Q: What does r2SCAN on HSE06 geometries give for As-site Cl in cubic AsGa (charge +1, spin 1/2, about C3v symmetry, nucleus: As with 4 Ga at 2.45 to 2.46 Å, 8.39 Å from the atom with the most spin, mean of 6 alike) (remark: this charge is never the stable one; the isotropic part lacks core polarization; in a test radical the isotropic part was over 25% off the all-electron value)?
A: The isotropic part of the ⁷⁵As hyperfine interaction is 7.35 MHz and the ⁷⁵As anisotropic hyperfine constant b (A∥ = a + 2b) is 0.26 MHz.